| crystal | system | theory | remark | result |
|---|---|---|---|---|
| a Si dangling bond (backed by three C) near the interface of SiO2 on 4H-SiC(11-20) | 0.8 Å into the 4H-SiC from interface 2, total charge 0, reaction: Si• + H2 → Si-H + H | DFT-HSE06 | one path at one site in one model; the H2 is bound to the site; this method missed its lab check | forward barrier 0.09 eV; reverse barrier 0.05 eV; reaction energy (final less initial state) 0.04 eV |
| Si•(O₂Si) dangling bond near the Si(110)/SiO2 boundary | 1.4 Å into the amorphous SiO2 from interface 1, total charge 0, reaction: Si• + HCl → Si-Cl + H | RPBE | one path at one site in one model; not checked against measurements | forward barrier 0.49 eV; reverse barrier 0.35 eV; reaction energy (final less initial state) 0.14 eV |
| SiO2 on fully strained Si0.75Ge0.25(001) (a_∥ = a_Si) | Si dangling bond (backed by two Si and one Ge, a centre of the Pb family) near the interface, 0.9 Å into the Si0.75Ge0.25 from interface 1, total charge 0, reaction: Si-H + H2O → Si-OH + H2 | r²SCAN+rVV10 | one path at one site in one model; an end point may not be fully relaxed; the reactants have a lower arrangement; not checked against measurements | forward barrier 1.39 eV; reaction energy (final less initial state) -0.41 eV |